* Pt1 S1 Se1, neutral V_Se in a sheet, supercell size: 36 atoms: DFT-PBEsol height between the outermost atoms 2.602 Å, mean outward shift of the defect site's first shell of neighbours -0.045 Å, largest shift of a host atom 0.134 Å
* GeS (germanium monosulfide), Sb_Ge in a sheet, 25% Sb-doped: DFT-PBEsol height between the outermost atoms 2.509 Å, mean distance from the doped site to its 3 nearest neighbours 2.663 Å, change in area per atom 5.287 %
* CNH6F [R3m], sheet, 3 layers: PBE+D3(BJ) height between the outermost atoms 11.27 Å, mean spacing of the layers 4.495 Å
* SiTe₂ (silicon ditelluride), neutral V_Te in a sheet, supercell size: 36 atoms: DFT-PBE height between the outermost atoms 3.335 Å, mean outward shift of the defect site's first shell of neighbours 0.278 Å, largest shift of a host atom 0.278 Å
* Br1 Ge2 P1, neutral P_Br in a sheet, 32-atom simulation cell, biaxially strained in-plane by +2%: DFT-PBEsol height between the outermost atoms 8.377 Å, mean outward shift of the defect site's first shell of neighbours -0.417 Å, largest shift of a host atom 0.451 Å
* Se1 Te1 Zr1, Y_Zr in a sheet, 25% Y-doped: DFT-PBEsol height between the outermost atoms 3.435 Å, mean distance from the doped site to its 6 nearest neighbours 2.900 Å, change in area per atom 2.624 %
* ordered MoSe₁.₇₅S₀.₂₅, neutral V_Se (site 1 of 3) in a sheet, supercell size: 36 atoms: DFT-PBEsol height between the outermost atoms 3.404 Å, mean outward shift of the defect site's first shell of neighbours -0.021 Å, largest shift of a host atom 0.102 Å
* SnS₂ (tin disulfide), neutral S_Sn in a sheet, supercell size: 36 atoms: DFT-PBEsol height between the outermost atoms 2.939 Å, mean outward shift of the defect site's first shell of neighbours -0.124 Å, largest shift of a host atom 0.131 Å
* ordered AlTe₀.₅Se₀.₅, neutral Te_Se in a sheet, supercell size: 36 atoms: DFT-PBEsol height between the outermost atoms 5.256 Å, mean outward shift of the defect site's first shell of neighbours 0.092 Å, largest shift of a host atom 0.109 Å
* Sc2 Se1 Te2, neutral V_Te in a sheet, supercell size: 35 atoms: DFT-PBE height between the outermost atoms 6.696 Å, mean outward shift of the defect site's first shell of neighbours 0.333 Å, largest shift of a host atom 0.333 Å
* Sn2PtSSe5, In substituting for Sn (next to 1 S and 5 Se) in a sheet, 16.7% In: DFT-PBEsol height between the outermost atoms 3.305 Å, mean distance from the doped site to its 6 nearest neighbours 2.713 Å, change in area per atom -0.651 %
* BAs (boron arsenide), neutral V_As in a sheet, supercell size: 32 atoms: DFT-r2SCAN height between the outermost atoms 0.029 Å, mean outward shift of the defect site's first shell of neighbours -0.311 Å, largest shift of a host atom 0.677 Å
* InGaSe3, Pb substituting for In in a sheet, 14.3% Pb: DFT-PBE height between the outermost atoms 6.668 Å, mean distance from the doped site to its 6 nearest neighbours 2.916 Å, change in area per atom 0.769 %
* Hf3 S3 Se5 Ta1, Cl_S (site 3 of 3) in a sheet, 16.7% Cl-doped: DFT (LDA) height between the outermost atoms 3.283 Å, mean distance from the doped site to its 3 nearest neighbours 2.592 Å, change in area per atom -0.372 %
* Sr2CuO2I2, La substituting for Sr in a sheet, 25% La: DFT-PBE height between the outermost atoms 6.874 Å, mean distance from the doped site to its 4 nearest neighbours 2.442 Å, change in area per atom 2.251 %
* Bi1 Sb1 Se1 Te2, neutral Te_Bi in a sheet, supercell size: 20 atoms: DFT-PBEsol height between the outermost atoms 7.118 Å, mean outward shift of the defect site's first shell of neighbours 0.027 Å, largest shift of a host atom 0.365 Å